Task: estimate the LDA result for Hg_Al (8-fold site) in BaGa4Al3 in P4/mmm, #123 (1/12 substitution).
Answer: mean density of states in a window of roughly ±0.4 eV centred on EF 0.306 states/eV per atom

Q: What does v2-sregTM give for Sn_Al in CaAuAl in P4/nmm, #129 (1/8 substitution)?
A: The mean density of states in a window of roughly ±0.4 eV centred on EF is 0.437 states/eV per atom.

Task: estimate the PBEsol result for ScNiCu in I4mm, #107.
Answer: mean density of states in a window of roughly ±0.4 eV centred on EF 0.702 states/eV per atom

Q: What does r2SCAN+D3(BJ)-ATM give for Ti_V in VWSn in I4/mmm, #139 (1/10 substitution)?
A: The mean density of states in a window of roughly ±0.4 eV centred on EF is 0.752 states/eV per atom.